C10H9AgF3N3O3S in #2
functional: r2SCAN+rVV10
C24: 2.2 GPa
C25: -3.9 GPa
C26: -8.1 GPa
C34: 0.2 GPa
C35: -3.4 GPa
C36: 1.3 GPa

Ag2BiF6 in #12
functional: r2SCAN
remark: elastically unstable
C46: 7.8 GPa

C8H8HoNO9 in #2
functional: r2SCAN+rVV10
C44: 26.3 GPa
C55: 10.8 GPa
C66: 5.6 GPa
C14: -8.9 GPa
C15: -1.9 GPa
C16: 1.4 GPa

Mg2TaWO6 in R3
functional: r2SCAN+U
C11: 305 GPa
C12: 136 GPa
C13: 132 GPa
C33: 267 GPa
C44: 107 GPa
C14: -11.9 GPa

Nb4AuGaC2 in #187
functional: r2SCAN
C11: 331 GPa
C12: 116 GPa
C13: 148 GPa
C33: 309 GPa
C44: 106 GPa

CaMgIn in #189
functional: r2SCAN
C11: 83.1 GPa
C12: 17.1 GPa
C13: 27.4 GPa
C33: 47.9 GPa
C44: 39.9 GPa

Ag5ScF8 in C2
functional: r2SCAN
C44: 4.5 GPa
C55: 5.2 GPa
C66: 3.7 GPa
C15: -2.3 GPa
C25: -5.0 GPa
C35: -5.2 GPa

BaRhAl in Pnma
functional: r2SCAN
C11: 70.1 GPa
C12: 21.5 GPa
C13: 17.7 GPa
C22: 69.3 GPa
C23: 14.5 GPa
C33: 42.5 GPa

La3Pt4Si2 in #12
functional: r2SCAN
C11: 143 GPa
C12: 95.1 GPa
C13: 85.3 GPa
C22: 178 GPa
C23: 107 GPa
C33: 145 GPa

Y12Co6Ni in Im-3
functional: r2SCAN
C11: 74.7 GPa
C12: 39.3 GPa
C44: 25.3 GPa

La2Ti3O9 in C2/m
functional: r2SCAN
C11: 339 GPa
C12: 119 GPa
C13: 148 GPa
C22: 335 GPa
C23: 141 GPa
C33: 321 GPa

BaMn2F6 in #162
functional: r2SCAN+U
C11: 87.4 GPa
C12: 54.5 GPa
C13: 47.5 GPa
C33: 66.3 GPa
C44: 28.8 GPa
C15: 9.9 GPa

Ti3Ga7 in #12
functional: r2SCAN
C44: 81.4 GPa
C55: 69.0 GPa
C66: 65.0 GPa
C15: 6.5 GPa
C25: 1.0 GPa
C35: -9.6 GPa

V3Ru5 in #65
functional: r2SCAN
C11: 364 GPa
C12: 243 GPa
C13: 241 GPa
C22: 394 GPa
C23: 202 GPa
C33: 406 GPa

CaMg2Zn9 in #166
functional: r2SCAN
C11: 134 GPa
C12: 46.6 GPa
C13: 37.0 GPa
C33: 163 GPa
C44: 41.3 GPa
C14: 12.1 GPa

CaPd5In2 in Immm
functional: r2SCAN
remark: elastically unstable
C44: 30.9 GPa
C55: -1.1 GPa
C66: 35.4 GPa

Ni3SnSe2S2 in #5
functional: r2SCAN
C46: 0.6 GPa

TbHP4O12 in P21/c
functional: r2SCAN
C44: 21.8 GPa
C55: 31.1 GPa
C66: 39.1 GPa
C15: 12.4 GPa
C25: 2.5 GPa
C35: 9.3 GPa

SmMn4Co8 in #139
functional: r2SCAN
C11: 240 GPa
C12: 75.0 GPa
C13: 87.5 GPa
C33: 171 GPa
C44: 68.4 GPa
C66: 48.2 GPa

Zr6CoCu in I4/mmm
functional: r2SCAN
C11: 161 GPa
C12: 81.6 GPa
C13: 82.4 GPa
C33: 142 GPa
C44: 63.4 GPa
C66: 58.6 GPa

La2PdAg2 in #38
functional: r2SCAN
C11: 80.1 GPa
C12: 55.6 GPa
C13: 39.4 GPa
C22: 86.9 GPa
C23: 58.1 GPa
C33: 98.3 GPa

HfZr2NiPd3As4 in #6
functional: r2SCAN
C11: 181 GPa
C12: 102 GPa
C13: 91.1 GPa
C22: 212 GPa
C23: 110 GPa
C33: 239 GPa

GeSiSe3 in #162
functional: r2SCAN+rVV10
C11: 101 GPa
C12: 33.8 GPa
C13: 11.7 GPa
C33: 39.6 GPa
C44: 6.4 GPa
C15: 4.2 GPa

TiSnS3 in #11
functional: r2SCAN+rVV10
C11: 96.4 GPa
C12: 27.3 GPa
C13: 16.1 GPa
C22: 103 GPa
C23: 20.3 GPa
C33: 40.1 GPa

SnNb(PO4)2 in #12
functional: r2SCAN
C11: 97.0 GPa
C12: 55.9 GPa
C13: 37.5 GPa
C22: 174 GPa
C23: 79.7 GPa
C33: 106 GPa

Ca4Al3CrSiBO14 in #1
functional: r2SCAN+U
C24: 0.7 GPa
C25: 0.2 GPa
C26: -1.8 GPa
C34: 1.6 GPa
C35: -0.8 GPa
C36: 4.1 GPa

C6H4CuN6O2 in #11
functional: r2SCAN+rVV10
C11: 65.4 GPa
C12: 18.8 GPa
C13: 11.8 GPa
C22: 101 GPa
C23: 1.3 GPa
C33: 32.4 GPa

Sc3MgN in Pm
functional: r2SCAN
C11: 156 GPa
C12: 62.7 GPa
C13: 23.7 GPa
C22: 153 GPa
C23: 24.8 GPa
C33: 146 GPa

Ca2LaS3 in #71
functional: r2SCAN
C44: 31.7 GPa
C55: 67.0 GPa
C66: 32.7 GPa

ordered SnSe0.75S0.25 in #6
functional: r2SCAN+rVV10
C44: 20.7 GPa
C55: 22.0 GPa
C66: 35.9 GPa
C15: 0.8 GPa
C25: 0.4 GPa
C35: 0.5 GPa

C16H13ClOS in #9
functional: r2SCAN+rVV10
C11: 35.5 GPa
C12: 4.2 GPa
C13: 7.4 GPa
C22: 16.1 GPa
C23: 9.5 GPa
C33: 19.4 GPa

Zr3Ir2PdZn2Al in #38
functional: r2SCAN
C44: 52.3 GPa
C55: 76.7 GPa
C66: 81.5 GPa